Simulation summary

Within rev-vdW-DF2, the surface reaction CCHCHCHC(ads) → CHCHCHC(ads) + C(ads) on nitrogen-covered Ru(0001) (3.9 N atoms/nm²) (slab area 1.02 × 10⁻¹⁴ cm² per cell) (remark: not checked against measurements; the layer rearranges into a higher form than its reference, and a lower one may exist; the search may have missed a lower arrangement of the layer) is found to have a ΔE_rxn (species adsorbed separately) of 1.09 eV.